First-principles data

crystal, space group, case, method, result
PbGe4, "I-4m2, no. 119", -, DFT (PBEsol), average volume per atom 26.2 A^3/atom
Ca2SiO4, P21/c, -4.5% uniaxial strain along [100], rigid-ion Morse (force field), "strain-induced change in total energy 10.04 meV atom⁻¹; σ (uniaxial, tension positive) -4.774 GPa"
Al2Ga3InN6, "Cm, no. 8", +1% uniaxial strain along [010], rSCAN, calculated lowest direct bandgap 2.304 eV
Al7N2P3As2, "Cm, no. 8", -, DFT (PBEsol), ρ_calc 3.123 g/cm³; average nearest-neighbor distance 2.172 Å; cell length a 12.16 Å; lattice parameter b 3.689 Å; length of lattice vector c 10.93 Å; β (conventional cell) 94.08 °